Calculated properties

Calculations on a tantalum interstitial defect (Ta_i) in monoclinic hafnium(IV) oxide in No. 14 (net spin moment: 1 μB for charge +2, 0 μB for charge +1) with r²SCAN (remark: such energies were too low in their lab check) yield a vertical emission energy for radiative electron capture at charge state +2 of 0.57 eV and a vertical photoionization energy for electron emission from charge state +1 of 2.01 eV.
With LAK on r2SCAN geometries, we obtain for P-doped 3C-SiC (F-43m) with 3.7% of the C sites substituted (1.8×10²¹ cm⁻³) (periodically repeated neutral dopants, lattice constants fixed at the undoped r2SCAN values, no SOC) (remark: not checked against measurements) a v_doped/v_undoped (band velocity at the Fermi surface, supercell folding corrected) of 1, an unfolded-band spectral weight at k_F of 94 %, a P character of the band at the Fermi surface of 3.8 % and a projected weight of the undoped band on the atom to be replaced, at the Fermi surface of 1.1 %.
With ωB97X-D3(BJ), we obtain for gaseous CF3CF=CH2⁺ (doublet, cation of: 2,3,3,3-tetrafluoropropene) a zero-point energy of 1.328 eV.
With r2SCAN with half a core hole, we obtain for an O atom (neighbours In at 2.23 Å (which has 6 O), In at 2.24 Å (6 O), In at 2.25 Å (6 O)) in amorphous In2O3 (defect-free, quenched sample 4, 1 eV broadening, energy scale calibrated to ZnO's measured peak) (remark: not checked against measurements; a learned potential made the glass) an O K-edge XAS peak cross-section (1st of 3 peaks) of 1.19 Mb, a peak absorption cross section at the oxygen K edge (2nd peak out of 3) of 0.97 Mb and an O K-edge absorption cross section at the 3rd of 3 peaks of 0.39 Mb.
With r²SCAN, we obtain for hexagonal LiC6 in No. 191 (remark: not checked against measurements) an electron-phonon coupling constant λ of 0.346, an a-axis transport EPC constant of 0.364, a transport electron-phonon coupling strength λ_tr for current along c of 0.368 and a logarithmic average phonon frequency ω_log of 95.5 meV.
Calculations on a C atom (in C2H6N; bonded to 3 H and N; one of 2 alike) of the adsorbed product of the step SiMe3(NMe2) → SiMe3* + NMe2* on bare AlN(10-10) (coverage 1.08 per nm²) with r2SCAN+rVV10 (remark: the product may have lower forms) yield a length of the C–H bond of 1.10 angstrom, a length of the C–N bond of 1.45 angstrom and a vertical position with respect to the top non-H surface atom prior to adsorption of 2.5 angstrom.
With ωB97M-V//r2SCAN+rVV10, we obtain for the reaction CH3* → CH3(g) (desorption of a radical) at a surface Si atom at a step's edge on stepped (000-1) surface of 4H-SiC (bilayer step height), all other surface sites capped by H (H adsorbed on a neighbouring Si atom, 2.62 nm² slab cell) (remark: not checked against measurements) an E_des of 3.99 eV.
With HSE06 ΔSCF on r2SCAN+rVV10 geometries, we obtain for a C atom (in C12H30HfN3; bonded to 3 H and C; one of 6 alike) of the adsorbed product of the step O-H* + Hf(NEt2)4 → O-Hf(NEt2)3* + HNEt2 on hydroxyl-terminated α-Al2O3(0001) at a bridging OH coverage of 15.3 nm⁻² (0.73 nm⁻² coverage) (remark: its lab check passed, but had no case like this; the product may have lower forms) a C 1s BE (vs. E_vac of the adsorbate-free surface, one-point calibration to experiment) of 288.69 eV.
With r2SCAN+rVV10, we obtain for the polar o-phase of ZrO2 (Pca2_1) with Si substituting 3.12% of the cations and 3.12% of the O sites left vacant without charge compensation (no applied stress, one quasirandom Zr31SiO62 supercell, single-domain homogeneous reversal by way of the T phase (P4_2/nmc)) (remark: not checked against measurements) a ferroelectric switching barrier of 25.1 meV per formula unit, an E_reversed − E_initial (dopants fixed in place) of 15.6 meV per formula unit and a spontaneous polarization P_s (half the switched charge along c) of 49.8 μC/cm².
With detailed balance with unit sticking on RPBE//rev-vdW-DF2, we obtain for SiCl4* on tetragonal MoSi2(110) (Mo/Si termination) (remark: the same calculation in rev-vdW-DF2 missed its lab check on binding energies) a log10 k_des (s⁻¹) at 200 °C of 12.5, a log10 k_des (s⁻¹) at 300 °C of 13.0 and a log10 k_des (s⁻¹) at 400 °C of 13.3.
Calculations on substitutional carbon on the silicon site (C_Si) in zincblende GeSi in No. 216 (chemical potentials referenced to the elemental phases) with HSE06 (remark: not checked against measurements) yield a formation energy with the Fermi level at midgap of 2.45 eV, a q minimizing the formation energy E_f(q) at E_F = E_g/2 above the VBM of 0.00 e and a defect formation energy of the 0 charge state for E_F at the valence band edge of 2.45 eV.
Calculations on a free-standing 0.71 nm thick (100) film of CoSi2 in Fm-3m (5 atomic layers, both faces Si-terminated, 300 K, current along [011]) with r²SCAN (remark: not checked against measurements) yield a ballistic conductance per width G/W at -0.2 eV relative to the Fermi level of 7.11 G₀/nm, a ballistic conductance per width G/W at -0.1 eV relative to the Fermi level of 6.78 G₀/nm, a ballistic conductance per width G/W at +0.1 eV relative to the Fermi level of 7.26 G₀/nm and a ballistic conductance per width G/W at +0.2 eV relative to the Fermi level of 6.99 G₀/nm.
Calculations on the gas-phase ligand exchange SiF4 + Zn(C2H5)2 → SiF3CH2CH3 + Zn(C2H5)F with PBE0-D3(BJ)//ωB97X-D3(BJ) (remark: not checked against measurements) yield an enthalpy barrier at 298 K with respect to the free reactants on the singlet potential energy surface of 75.1 kJ mol⁻¹.
With ωB97M-V//ωB97X-D3(BJ), we obtain for the gas-phase dissociation ZnMe(Me-amd)⁺ → Zn(Me-amd)⁺ + CH3 (Me-amd: N,N'-dimethylacetamidinato) (remark: not checked against measurements) an E_diss at 0 K of 2.40 eV.
Calculations on an F atom (bonded to Si of the surface; F-surface Si 1.58 Å; one of 2 alike) of reacted NF3 (split into N (on Si) and 3 × F (on Si)) on clean Si(100)-p(2×2) surface with asymmetric dimers (0.85 nm⁻² coverage) with HSE06 ΔSCF on r2SCAN+rVV10 geometries (remark: other products may be lower) yield a F 1s BE (vs. E_vac of the adsorbate-free surface, one-point calibration to experiment) of 691.18 eV.
With RPBE on rescaled r2SCAN geometries, we obtain for the Mo-B pair (Mo on Cu's site and interstitial B) in Cu in Fm-3m (108-site supercell) (remark: not checked against measurements; the lone B has another site of nearly the same energy; only an order of magnitude, with no vibrational entropy) a log₁₀ K_pair at 100 °C (dilute-limit equilibrium ratio of pair concentration to the product of isolated-solute concentrations, all per host atom) of 10.7 and a log₁₀ K_pair at 400 °C (dilute-limit equilibrium ratio of pair concentration to the product of isolated-solute concentrations, all per host atom) of 6.3.
Calculations on Pd(111) with one Pd atom 4.5 Å below the surface replaced by S with rev-vdW-DF2 (remark: this method missed its lab check on pure metals) yield a ΔE for host + H2S(g) → host with S replacing one Pd + H2(g) + Pd(s) of -0.07 eV.
Calculations on an In atom (bonded to 5 O; 3.84 Å from the defect) at an O vacancy (charge +2; the missing O was bonded to 3 In; nearest metals In at 2.0 Å, In at 2.3 Å, In at 2.7 Å, In at 3.2 Å and In at 3.3 Å) in indium zinc oxide (amorphous, 5 In per 1 Zn) with HSE06 on r2SCAN geometries (remark: such values missed their lab check, which had only other elements; a learned potential made the glass) yield a quadrupole coupling constant C_Q of ¹¹⁵In of -373 MHz.
Calculations on a free-standing (011) slab of polar orthorhombic (Pca21) ZrO2 with 8 cation layers (polar direction [001], N substituting for lattice O (positive face) and adsorbed H⁺ (negative face), each at 1 per 38 Å² cell) with r2SCAN+rVV10 (remark: the same calculation in HSE06 missed its lab check; sensitive to the arrangement of H; the k-mesh can miss a band edge) yield an ionisation potential from the bulk valence band maximum at the positively polarised face of 6.30 eV and an ionization energy from the bulk VBM at the negative polar surface of 6.09 eV.
Calculations on an N atom (bonded to 3 Si) of intact adsorbed trisilylamine on clean C54 TiSi2(001) surface (0.64 nm⁻² coverage) with RPBE ΔSCF on r2SCAN+rVV10 geometries (remark: not checked against measurements; the thin slab distorts; the surface is metastable, as it has a lower form; at best metastable, as a reacted form is lower; a bond of the surface opens) yield a N 1s binding energy shift relative to N bonded to 3 Si in gas-phase SiH3(NSi2H6), with the work function of the adsorbate-free surface added of -2.24 eV.
Calculations on the second transition state in the aqueous cleavage of the Si-N bond of Si(NH2)2-NH in the ring Si(NH2)2NH(SiH2NH)2 (a cluster model of silicon nitride) by water (helped by H3PO4) (3 further explicit waters, etchant at 1 mol/L, associative path; at this point: 2 H transfers) with B3LYP-D4/C-PCM yield a length of the Si–N bond to the leaving group of 1.730 angstrom and an absolute value of the imaginary frequency of 742 cm⁻¹.
Calculations on the reaction Al(hfac)3* → Al vacancy + Al(hfac)3(g) at a top Al atom (originally bonded to 5 F) on α-phase AlF3(11-20) (A = 1.39 nm² per surface cell) with r2SCAN+rVV10 (remark: not checked against measurements; a state may be metastable) yield an energy cost of releasing the etch product from the surface into the gas phase of 3.62 eV.
Calculations on the etch step (*N)2(*NH)Zr(NH2) + HF(g) → (*N)2(*NH)ZrF + NH3(g) (HF replacing NH2; Zr in place of the reacting Si atom; the site also has a dative bond to *NH) on β-phase Si3N4 (0001) surface functionalized with NH2 at 6.0 groups/nm² and NH at 6.0 groups/nm² (1.50 nm² slab model) with HSE06-D3(BJ)//r2SCAN+rVV10 (remark: the saddle covers only a later part of the step; the saddle may be that of another motion) yield a calculated electronic gap of the thin slab model at the TS geometry, counting surface states of 4.19 eV.
With ωB97M-V without VV10//ωB97X-D3(BJ), we obtain for gaseous InCl2(NMe3) (name: dichloro(trimethylamine)indium) a molecular dipole moment of 6.25 D.